Calculated properties

[B3LYP-D4/C-PCM with no outer waters] [TaCl₂(OH)₄]- in aqueous media, octahedral structure, 2S + 1 = 1: O-H bond length of the most positive H = 0.970 Å, zero-point energy = 138.4 kJ/mol, coordination number of Ta = 6